Simulation summary

1. TiTaO4 (P-4m2): HSE06 hybrid DFT magnetic moment 0.17 μB/atom
2. intermetallic Ti2CrMoAl12 (P4/mmm, no. 123): DFT (PBEsol) magnetic moment 0.10 μB/atom
3. MgZnO2 (P3m1): PBE+D3 electron effective mass 0.27 m_e
4. intermetallic Ti2AgAl5 (P2, no. 3): MS2 density of states within about 0.2 eV of the Fermi level 0.595 states/eV per atom
5. AlBN2 (P3m1), -2.4% biaxial strain in the (0001) plane: WC energy relative to the unstrained cell 17.60 meV/atom, mean in-plane stress, positive in tension -14.79 GPa
6. TaWMoN3 (tantalum tungsten molybdenum nitride) (R3, no. 146), (0001) plane strained biaxially by +1.5%: r2SCAN meta-GGA volume 10.6 Å³/atom
7. Mg4SSeTe2 (Pm, no. 6): DFT-LDA volume 28.2 Å³/atom
8. PbSnCl4 (lead tin chloride), nanosheet, uniaxially strained by +1% along a shortest lattice vector: DFT (PBE) lattice constant a 4.381 Å, lattice constant b 7.491 Å, mean distance to the nearest neighbour 2.901 Å, height between the outermost atoms 2.978 Å, shortest distance from Sn to its first shell of neighbours 2.888 Å, longest distance from Sn to its first shell of neighbours 2.904 Å
9. KLaSn2O6 (potassium lanthanum tin oxide) (P4/mmm, no. 123), (001) plane strained biaxially by +1%: DFT (PBE) electron effective mass 0.18 m_e
10. Ca2N (calcium nitride) (R-3m, no. 166): PBE+D3(BJ) density of states within about 0.2 eV of the Fermi level 0.317 states/eV per atom, mean Fermi velocity 4.372 10⁵ m/s
11. CrMoN2 (chromium molybdenum nitride) (Pmm2, no. 25): DFT (PBEsol) density of states within about 0.2 eV of the Fermi level 0.616 states/eV per atom
12. AlNbO4 (Pnc2), -2.25% biaxial strain in the (100) plane, other dimensions held: DFT (PBEsol) energy relative to the unstrained cell 16.47 meV/atom, mean in-plane stress, positive in tension -11.97 GPa
13. rock-salt SnSb (Fm-3m, no. 225), +0.5% uniaxial strain parallel to [001]: MACE-MPA-0 (machine-learned potential) lowest optical phonon at the zone centre (negative if imaginary) 41.89 cm⁻¹
14. Pd3Ni3In2Sb2 (palladium nickel indium antimonide) (Pmm2, no. 25): PET-OMat-S (machine-learned potential) volume 17.8 Å³/atom
15. WMoO6 (Imma): HSE06@PBE calculated band gap 1.80 eV
16. SrPbZr2O6 (Pmm2): MACE-MPA-0 (machine-learned potential) lowest optical phonon at the zone centre (negative if imaginary) 50.29 cm⁻¹
17. LuCoMnSi2 (I-4m2): DFT (PBEsol) volume 14.2 Å³/atom
18. Hf3Nb3C2N4 (C2/m), C2/m order with 33% unlike pairs: r2SCAN meta-GGA density 10.89 g/cm³, mean distance to the nearest neighbour 2.224 Å, lattice constant a 16.50 Å, lattice constant b 3.179 Å, lattice constant c 5.512 Å, β of the conventional cell 109.4 °
19. RuB4 (ruthenium boride) (Pnnm, no. 58): PET-OMat-S (machine-learned potential) formation energy 0.00 eV/atom
20. half-Heusler SnNiHf (F-43m, no. 216): DFT-LDA hole mass (harmonic mean over directions) 0.543 m_e
21. fcc Co, +1.5% uniaxial strain parallel to [111]: MACE-MPA-0 (machine-learned potential) energy relative to the unstrained cell 2.609 meV/atom, uniaxial stress, positive in tension 5.046 GPa
22. ZrMoSe2Te2, nanosheet: BLYP magnetic moment 0.33 μB/atom
23. intermetallic AgCu3Ni2Sn2 (Amm2, no. 38), under an applied pressure of 16 GPa: DFT-LDA volume 12.6 Å³/atom
24. intermetallic Ni3Cu3Sn2 (Amm2, no. 38), (001) plane strained biaxially by +0.75%: MACE-MPA-0 (machine-learned potential) volume 13.7 Å³/atom